DFT results

r²SCAN gives Ag2Al3Zn4 (space group C2/m, no. 12) a ρλ product along the least favorable axis of 13.3 ×10⁻¹⁶ Ω m².